First-principles data

compound; space group; method; result
rhombohedral B4PAs2Sb; #160; PBEsol; "elastic modulus C13 41.70 GPa; elastic modulus C33 330.8 GPa; elastic modulus C44 107.3 GPa; νH 0.159; calculated Vickers hardness (empirical relation) 17.90 GPa; aggregate compressional wave velocity VP 7.574 km/s"
tetragonal CdHgZn6Se8; #111; PBEsol; "elastic modulus C13 51.48 GPa; elastic modulus C33 81.04 GPa; elastic modulus C44 33.14 GPa; νH 0.327"